Crystal & Space group & Case & Method & Remark & Result \\
\hline
Si(001)/SiO2/Hf0.5Zr0.5O2 stack & - & O atom (bonded to 3 Si at 1.77 to 1.82 Å; 4.4 Å from the defect's centre; at the Si/SiO2 interface at the channel's lower face) at an O vacancy (charge +2; 2.3 Å into the amorphous SiO2 from the SiO2/Hf0.5Zr0.5O2 interface nearest the channel's lower face) in a stack & HSE06 ΔSCF & atoms' shifts narrowly missed their lab check; one small model of the interface; includes a wider rearrangement of the stack; atoms move off their sites & shift in the oxygen 1s binding energy from its average in the interior of the amorphous SiO2 on the channel's upper face in the structure without the defect 0.99 eV \\
amorphous indium gallium zinc oxide with an atomic ratio of In:Ga:Zn = 5:1:6 & - & O atom (neighbours Zn at 1.99 Å (which has 4 O), Zn at 1.99 Å (3 O), Zn at 2.01 Å (4 O), In at 2.29 Å (6 O); 2.37 Å from the defect) at an O vacancy holding two H (charge 0; as two H on metals; the missing O was bonded to 4 Zn; nearest metals Zn at 1.9 Å, Zn at 1.9 Å, Zn at 1.9 Å, Zn at 2.2 Å and Ga at 3.5 Å) & HSE06 ΔSCF on r²SCAN geometries & not checked against measurements; a learned potential made the glass & oxygen 1s core-level binding energy minus its mean value in the film without defects 0.40 eV \\
clean (-111) face of HfO2 in the monoclinic phase & - & O atom (bonded to C, and to Hf of the surface; O-C 1.17 Å, O-surface Hf 2.45 Å; one of 2 alike) of intact adsorbed dicobalt hexacarbonyl tert-butylacetylene, surface coverage 0.76 nm⁻² & r²SCAN ΔSCF on r²SCAN+rVV10 geometries & not checked against measurements; at best metastable, as a reacted form is lower; less sure, as electrons probably drifted into a level that the hole pulls down & core-level O 1s binding-energy shift (relative to O bonded to C in gaseous CCTBA) -1.01 eV; final-state (screening) part of the O 1s shift (relative to O bonded to C in gaseous CCTBA) -1.16 eV \\
AlN(10-10), with one F on each top Al and one H on each top N & - & O atom (bonded to Mo; one of 2 alike) of intact adsorbed MoO2Cl2, surface coverage 1.08 nm⁻² & PBEsol ΔSCF on r²SCAN+rVV10 geometries & not checked against measurements & O 1s binding energy minus that of O bonded to Mo in gaseous MoO2Cl2 -1.36 eV \\
amorphous indium gallium zinc oxide with an atomic ratio of In:Ga:Zn = 10:1:1 & - & O atom (neighbours Ga at 1.90 Å (which has 4 O), In at 2.15 Å (5 O), In at 2.17 Å (5 O)), undefected host, quenched structure no. 7 & LAK ΔSCF on r²SCAN geometries & not checked against measurements; a learned potential made the glass & oxygen 1s core-level binding energy minus its mean value in the film without defects 0.22 eV \\
Si(110)/SiO2/HfO2 stack & - & O atom (bonded to 2 Si at 1.62 Å with an angle of 138°; 3.3 Å from the defect's centre; 0.3 Å into the amorphous HfO2 from the SiO2/HfO2 interface nearest the channel's lower face) at interstitial H (charge +1; 1.2 Å into the amorphous HfO2 from the SiO2/HfO2 interface nearest the channel's lower face) in a stack & PBEsol ΔSCF on HSE06 geometries & atoms' shifts narrowly missed their lab check; one small model of the interface; includes this model's interface dipole & shift in the oxygen 1s binding energy from its average in the interior of the amorphous SiO2 on the channel's upper face in the structure without the defect 0.28 eV; ΔEIS(O 1s) relative to the mean line in defect-free amorphous SiO2 on the channel's upper face 0.21 eV; final-state (screening) part of the O 1s shift relative to the mean line inside the amorphous SiO2 on the channel's upper face without the defect 0.07 eV \\
amorphous HfO2 on an amorphous InGa3Zn2O8 substrate & - & O atom (bonded to 1 Ga at 1.81 Å and 2 Zn at 1.92 to 1.93 Å; 5.3 Å from the defect's centre; 0.3 Å into the amorphous InGa3Zn2O8 from the interface) at an O vacancy (charge 0; 1.1 Å into the amorphous HfO2 from the interface) in a stack & r²SCAN ΔSCF on HSE06 geometries & atoms' shifts narrowly missed their lab check; one small model of the interface & O 1s core-level shift with respect to the mean binding energy in the interior of a-InGa3Zn2O8 without the defect -0.93 eV \\
Si3N4 capped with SiO2 & - & O atom (bonded to 1 Si at 1.64 Å and 1 As at 1.83 Å with an angle of 110°; bonded to the added As; 0.9 Å into the amorphous Si3N4 from the interface) at a Si dangling bond (backed by two N and one O) with As in place of the Si (charge -1; spin moment 1 μB; 0.1 Å into the amorphous Si3N4 from the interface) in a stack & PBEsol ΔSCF on HSE06 geometries & atoms' shifts narrowly missed their lab check; one small model of the interface; the mean of any spin-split line; includes this model's interface dipole & O 1s core-level shift with respect to the mean binding energy in the interior of a-SiO2 without the defect -2.10 eV \\
amorphous indium gallium zinc oxide with an atomic ratio of In:Ga:Zn = 1:3:2 & - & O atom (of a hydroxyl; neighbours Zn at 1.94 Å (which has 5 O), In at 2.13 Å (4 O); H at 0.977 Å; 0.98 Å from the defect) at interstitial H (charge -1; as a hydroxyl; nearest metals Zn at 2.3 Å, Zn at 2.4 Å, Ga at 2.6 Å, In at 2.6 Å and In at 3.0 Å) & LAK ΔSCF on r²SCAN geometries & a learned potential made the glass; metals trap two of the electrons, and in HSE06 such forms are almost never as stable as charge +1; without the cell's charged background, about 0.2 eV higher per unit of positive charge & oxygen 1s core-level binding energy minus its mean value in the film without defects 0.36 eV \\
amorphous indium-gallium oxide (2:1 In:Ga) & - & O atom (of a hydroxyl; neighbours In at 2.09 Å (which has 5 O), In at 2.12 Å (6 O); H at 0.981 Å; 0.98 Å from the defect) at an O vacancy holding two H (charge +2; as one H on metal and a hydroxyl; the missing O was bonded to 2 In and 2 Ga; nearest metals Ga at 1.9 Å, In at 2.2 Å, In at 2.3 Å, Ga at 3.3 Å and Ga at 3.5 Å) & HSE06 ΔSCF on r²SCAN geometries & a learned potential made the glass; without the cell's charged background, about 0.2 eV higher per unit of positive charge & oxygen 1s core-level binding energy minus its mean value in the film without defects 1.42 eV \\
pristine Cu2O (111) facet & - & O atom (bonded to H and C, and to Cu of the surface; donating an H bond to O) of intact adsorbed EtOH, surface coverage 0.81 nm⁻² & HSE06 ΔSCF on r²SCAN+rVV10 geometries & not checked against measurements; another termination may be more stable; the surface is metastable, as it has a lower form; includes a rearrangement of the slab & O 1s chemical shift relative to O bonded to H and C in ethanol vapour -0.04 eV \\
amorphous indium-zinc oxide (1:2 In:Zn) & - & O atom (neighbours Zn at 1.96 Å (which has 4 O), Zn at 1.99 Å (4 O), In at 2.17 Å (6 O), In at 2.21 Å (5 O); 2.61 Å from the defect) at interstitial H (charge -1; as H on metal; nearest metals Zn at 1.8 Å, In at 2.0 Å, Zn at 2.8 Å, Zn at 3.0 Å and In at 3.0 Å) & r²SCAN ΔSCF & not checked against measurements; a learned potential made the glass; usually not the lowest form at this charge; without the cell's charged background, about 0.2 eV higher per unit of positive charge & oxygen 1s core-level binding energy minus its mean value in the film without defects -0.55 eV \\
amorphous In-Ga oxide (In:Ga = 1:2) & - & O atom (neighbours Ga at 1.82 Å (which has 4 O), In at 2.06 Å (5 O), In at 2.12 Å (6 O)), defect-free, quenched sample 6 & LAK ΔSCF on r²SCAN geometries & not checked against measurements; a learned potential made the glass & oxygen 1s core-level binding energy minus its mean value in the film without defects -0.18 eV \\
amorphous HfO2 on an amorphous SiO2 substrate & - & O atom (bonded to 1 H at 0.97 Å and 3 Hf at 2.27 to 2.39 Å; bonded to the added H; 2.3 Å into the amorphous HfO2 from the interface) at an O vacancy with added 2 H (charge +4; 0.3 Å into the amorphous HfO2 from the interface) in a stack & r²SCAN ΔSCF on HSE06 geometries & atoms' shifts narrowly missed their lab check; one small model of the interface; includes a wider rearrangement of the stack; an unsure alignment; the passivant doesn't stay bonded at the defect & change in the same atom's O 1s binding energy on introducing the defect 2.74 eV \\
amorphous indium gallium zinc oxide with an atomic ratio of In:Ga:Zn = 4:1:1 & - & O atom (of a hydroxyl; neighbours In at 2.15 Å (which has 6 O), In at 2.16 Å (5 O); H at 0.978 Å; 0.98 Å from the defect) at interstitial H (charge -1; as a hydroxyl; nearest metals In at 2.6 Å, In at 2.7 Å, In at 2.8 Å, Zn at 3.2 Å and In at 3.2 Å) & r²SCAN ΔSCF & a learned potential made the glass; it may ionize in a larger cell; metals trap two of the electrons, and in HSE06 such forms are almost never as stable as charge +1; without the cell's charged background, about 0.2 eV higher per unit of positive charge & oxygen 1s core-level binding energy minus its mean value in the film without defects 1.30 eV \\
SiO2 on Si(001) & - & O atom (bonded to 2 Si at 1.62 Å with an angle of 128°; 3.6 Å from the defect's centre; 2.8 Å into the amorphous SiO2 from the interface) at a Si dangling bond (backed by three Si, a model of the Pb1 centre) with Al in place of the Si (charge 0; 0.8 Å into the Si from the interface) in a stack & HSE06 ΔSCF & atoms' shifts narrowly missed their lab check; one small model of the interface & O 1s core-level shift with respect to the mean binding energy in the interior of a-SiO2 without the defect -0.15 eV \\
amorphous gallium-zinc oxide (1:1 Ga:Zn) & - & O atom (neighbours Ga at 1.82 Å (which has 4 O), Ga at 1.83 Å (4 O), Zn at 1.93 Å (4 O)), undefected host, quenched structure no. 5 & r²SCAN ΔSCF & not checked against measurements; a learned potential made the glass & oxygen 1s core-level binding energy minus its mean value in the film without defects 0.26 eV \\
amorphous indium-gallium oxide (1:5 In:Ga) & - & O atom (neighbours Ga at 1.85 Å (which has 4 O), Ga at 1.85 Å (4 O), Ga at 1.97 Å (5 O); 2.5 Å from the defect) at an O vacancy (charge 0; the missing O was bonded to 3 Ga; nearest metals Ga at 1.5 Å, Ga at 2.0 Å, Ga at 2.1 Å, In at 3.5 Å and Ga at 3.7 Å) & r²SCAN ΔSCF & not checked against measurements; a learned potential made the glass & oxygen 1s core-level binding energy minus its mean value in the film without defects 0.38 eV \\
amorphous gallium-zinc oxide (5:1 Ga:Zn) & - & O atom (neighbours Ga at 1.80 Å (which has 4 O), Ga at 1.92 Å (6 O), Zn at 1.95 Å (4 O)), undefected host, quenched structure no. 7 & r²SCAN ΔSCF & not checked against measurements; a learned potential made the glass & oxygen 1s core-level binding energy minus its mean value in the film without defects -0.34 eV \\
CoSi2(111) (bare, Si-Co-Si termination) & - & O atom (in O3Ru; bonded to Ru, and to Si of the surface; O-Ru 2.01 Å, O-surface Si 1.62 Å) of reacted RuO4 (split into O3Ru (on Co and Si) and O (on Co and Si)), surface coverage 0.91 nm⁻² & RPBE ΔSCF on r²SCAN+rVV10 geometries & not checked against measurements; other products may be lower & BE(O 1s) + Φ(adsorbate-free surface) − BE(O 1s, O bonded to Ru in RuO4 gas) -4.74 eV \\
amorphous indium-zinc oxide (1:5 In:Zn) & - & O atom (neighbours Zn at 1.95 Å (which has 4 O), Zn at 1.98 Å (4 O), In at 2.13 Å (5 O), In at 2.28 Å (5 O); 2.48 Å from the defect) at an O vacancy (charge 0; the missing O was bonded to 2 In and 2 Zn; nearest metals Zn at 1.7 Å, In at 1.9 Å, In at 2.3 Å, Zn at 2.3 Å and Zn at 2.9 Å) & r²SCAN ΔSCF & not checked against measurements; a learned potential made the glass; it may ionize in a larger cell & oxygen 1s core-level binding energy minus its mean value in the film without defects 0.16 eV \\
clean (-111) face of ZrO2 in the monoclinic phase & - & O atom (bonded to C, and to Zr of the surface; O-C 1.27 Å, O-surface Zr 2.22 Å) of intact adsorbed dicobalt hexacarbonyl tert-butylacetylene, surface coverage 0.75 nm⁻² & r²SCAN ΔSCF on r²SCAN+rVV10 geometries & not checked against measurements; at best metastable, as a reacted form is lower & core-level O 1s binding-energy shift (relative to O bonded to C in gaseous CCTBA) -3.30 eV; initial-state part of the O 1s shift (relative to O bonded to C in gaseous CCTBA) -2.03 eV; final-state (screening) part of the O 1s shift (relative to O bonded to C in gaseous CCTBA) -1.27 eV \\
HfO2 on Si(001) & - & O atom (bonded to 2 Hf at 1.97 Å with an angle of 148°; 1.0 Å from the defect's centre; 2.6 Å into the amorphous HfO2 from the interface) at an O vacancy (charge +2; 2.7 Å into the amorphous HfO2 from the interface) in a stack & r²SCAN ΔSCF on HSE06 geometries & atoms' shifts narrowly missed their lab check; one small model of the interface; includes a wider rearrangement of the stack; atoms move off their sites & O 1s core-level shift with respect to the mean binding energy in the interior of a-HfO2 without the defect -0.10 eV \\
amorphous In-Ga-Zn oxide (In:Ga:Zn = 3:1:1) & - & O atom (of a hydroxyl; neighbours Ga at 1.93 Å (which has 5 O), Ga at 2.11 Å (6 O), In at 2.62 Å (6 O); H at 0.982 Å; 0.98 Å from the defect) at interstitial H (charge +1; as a hydroxyl; nearest metals Ga at 2.4 Å, In at 2.6 Å, Ga at 2.6 Å, In at 2.9 Å and In at 2.9 Å) & r²SCAN ΔSCF & a learned potential made the glass; without the cell's charged background, about 0.2 eV higher per unit of positive charge & oxygen 1s core-level binding energy minus its mean value in the film without defects 1.14 eV \\
GeO2 film on the Ge(001) substrate in model 2 & - & O atom (bonded to 2 Ge at 1.73 to 1.78 Å with an angle of 125°; 3.7 Å from the defect's centre; 1.7 Å into the amorphous GeO2 from the interface) at a Ge dangling bond (backed by three Ge) (charge -1; 0.3 Å into the amorphous GeO2 from the interface) in a stack & PBEsol ΔSCF on HSE06 geometries & atoms' shifts narrowly missed their lab check; one small model of the interface & change in the same atom's O 1s binding energy on introducing the defect -0.50 eV; O 1s chemical shift due to initial-state effects, relative to the same atom in the defect-free system -0.50 eV; O 1s ΔBE, final-state part (with defect minus without, same atom) 0.00 eV \\
amorphous indium-zinc oxide (5:1 In:Zn) & - & O atom (neighbours Zn at 2.12 Å (which has 5 O), In at 2.13 Å (5 O), In at 2.14 Å (5 O), In at 2.21 Å (5 O); 2.67 Å from the defect) at interstitial H (charge -1; as H on metal; nearest metals In at 1.9 Å, In at 1.9 Å, In at 3.2 Å, In at 3.2 Å and In at 3.5 Å) & r²SCAN ΔSCF & not checked against measurements; a learned potential made the glass; usually not the lowest form at this charge; includes a lasting rearrangement of the glass; without the cell's charged background, about 0.2 eV higher per unit of positive charge & oxygen 1s core-level binding energy minus its mean value in the film without defects -0.05 eV \\
amorphous indium gallium zinc oxide with an atomic ratio of In:Ga:Zn = 2:1:1 & - & O atom (neighbours Zn at 1.85 Å (which has 4 O), Zn at 1.97 Å (4 O), In at 2.19 Å (5 O), Zn at 2.28 Å (5 O); 2.81 Å from the defect) at an O vacancy with one H 2.2 Å away (charge -1; as H on metal; the missing O was bonded to 1 In and 2 Ga; the metals nearest to the vacant site are Ga at 1.0 Å, Ga at 1.8 Å, In at 2.7 Å, In at 3.0 Å and Zn at 3.4 Å) & r²SCAN ΔSCF & not checked against measurements; a learned potential made the glass; metals trap two of the electrons, and in HSE06 such forms are almost never as stable as charge +1; without the cell's charged background, about 0.2 eV higher per unit of positive charge & oxygen 1s core-level binding energy minus its mean value in the film without defects -0.22 eV \\
amorphous ZrO2 on an amorphous Al2O3 substrate & - & O atom (bonded to 3 Zr at 2.06 to 2.15 Å; 2.4 Å from the defect's centre; 1.2 Å into the amorphous ZrO2 from the interface) at an O vacancy (charge 0; 0.9 Å into the amorphous Al2O3 from the interface) in a stack & r²SCAN ΔSCF on HSE06 geometries & atoms' shifts narrowly missed their lab check; one small model of the interface; includes a wider rearrangement of the stack & change in the same atom's O 1s binding energy on introducing the defect 0.53 eV \\
amorphous InGaZnO4 (cooled at 3 K/ps) & - & O atom (neighbours Ga at 1.84 Å (which has 3 O), Ga at 1.85 Å (5 O), In at 2.24 Å (6 O); 3.25 Å from the defect) at an O vacancy holding one H (charge -1; as H on metal; the missing O was bonded to 2 Ga and 2 Zn; nearest metals Ga at 1.6 Å, Zn at 1.7 Å, Zn at 2.0 Å, Ga at 2.5 Å and Zn at 3.4 Å) & LAK ΔSCF on r²SCAN geometries & not checked against measurements; a learned potential made the glass; it may ionize in a larger cell; metals trap two of the electrons, and in HSE06 such forms are almost never as stable as charge +1; without the cell's charged background, about 0.2 eV higher per unit of positive charge & oxygen 1s core-level binding energy minus its mean value in the film without defects -0.79 eV \\
alpha-aluminium oxide & R-3c, #167 & H_i-Ca_Al associate, charge 0, atom: O with 3 Al at 1.79 to 1.91 Å and 1 Ca at 2.07 Å, 2.1 Å from the defect & HSE06 ΔSCF on r²SCAN geometries & such values missed their lab check & O 1s BE shift vs. pristine crystal -0.73 eV \\
amorphous gallium-zinc oxide (1:5 Ga:Zn) & - & O atom (of a hydroxyl; neighbours Zn at 2.02 Å (which has 4 O), Zn at 2.10 Å (4 O), Zn at 2.10 Å (4 O); H at 0.968 Å; 0.97 Å from the defect) at an O vacancy holding two H (charge +2; as one H on metal and a hydroxyl; the missing O was bonded to 1 Ga and 3 Zn; nearest metals Ga at 1.8 Å, Zn at 1.9 Å, Zn at 2.5 Å, Ga at 3.2 Å and Zn at 3.2 Å) & LAK ΔSCF on r²SCAN geometries & a learned potential made the glass; without the cell's charged background, about 0.2 eV higher per unit of positive charge & oxygen 1s core-level binding energy minus its mean value in the film without defects 2.27 eV \\
amorphous indium gallium zinc oxide with an atomic ratio of In:Ga:Zn = 1:4:1 & - & O atom (neighbours Ga at 1.80 Å (which has 4 O), Ga at 2.00 Å (5 O), In at 2.15 Å (6 O); 3.67 Å from the defect) at an O vacancy holding one H (charge -1; as H on metal; the missing O was bonded to 1 In, 2 Ga and 1 Zn; nearest metals Ga at 1.7 Å, Zn at 2.1 Å, In at 2.3 Å, Ga at 2.6 Å and Ga at 3.4 Å) & HSE06 ΔSCF on r²SCAN geometries & not checked against measurements; a learned potential made the glass; metals trap two of the electrons, and in HSE06 such forms are almost never as stable as charge +1; includes a lasting rearrangement of the glass; without the cell's charged background, about 0.2 eV higher per unit of positive charge & oxygen 1s core-level binding energy minus its mean value in the film without defects -0.48 eV \\